Simulation summary

Formula	Space group	Case	Method	Remark	Fermi contact term for ⁶⁹Ga [MHz]	Ga-69 dipolar hyperfine constant A_dip (A∥ = A_iso + 2A_dip) [MHz]
wurtzite GaN	P63mc	Mn on Ga's site next to a vacancy of N, charge +1, spin 2, about Cs symmetry, nucleus: Ga with 4 N at 1.93 to 1.95 Å, 3.23 Å from the atom with the most spin, mean of 2 alike	r2SCAN on HSE06 geometries	the isotropic part lacks core polarization; in a test radical the isotropic part was over 25% off the all-electron value	18.5	1.38